Computed values

1. protonolysis reaction Mo(NH$_{2}$)$_{2}$Cl$_{2}$(g) + NH$_{3}$(g) → Mo(NH$_{2}$)$_{3}$Cl(g) + HCl(g): ωB97X-D3(BJ) Mo-N distance (new bond in the first product) 1.93 Å, Mo-N Mayer bond order (new bond in the first product) 1.12, Hirshfeld charge on the Mo in the first product 0.70 e, H-Cl distance (new bond in the second product) 1.28 Å, H-Cl Mayer bond order (new bond in the second product) 0.99
2. MoCp(CO)2(NO) adsorbed on Mo(110) precovered with 4.6 O per nm², 1.75 nm² cell: r2SCAN+rVV10//rev-vdW-DF2 (remark: the same calculation in rev-vdW-DF2 missed its lab check on clean surfaces) adsorption energy (negative if bound) -6.65 eV